DFT results

Within r2SCAN on r2SCAN+rVV10 geometries, a surface Ru atom (bonded to 9 Ru, and to O of the adsorbate; level with the adsorbate-free surface's top heavy atom) beside reacted HCOOH (split into CHO2 (on Ru) and H (on Ru)) on pristine Ru(0001) (coverage 0.99 per nm²) (remark: other products may be lower) is found to have a Bader effective charge of ruthenium in the ground state of 0.18 e and an atoms-in-molecules (AIM) charge on Ru with the core vacancy present and its charge counted of -0.12 e.